{"compound": "(001)-oriented polar orthorhombic Hf0.5Zr0.5O2 (space group Pca2_1) between short-circuited (111)-oriented platinum electrodes", "system": "8 cation planes thick, ordered alloy, fcc Pt strained to fit the film, abrupt single-domain model, polarization counted from cubic fluorite, at the interface that the polarization points away from", "method": "r2SCAN+rVV10", "remark": "not checked against measurements; the electrode is strained by up to 5.7%; an electrode reconstructed", "2D density of Hf(film)···Pt(electrode) close contacts [per nm²]": 11.4, "minimum d(Hf–Pt) across the interface (film Hf, electrode Pt) [angstrom]": 3.46, "mean interfacial bond length between film Hf and electrode Pt [angstrom]": 3.54}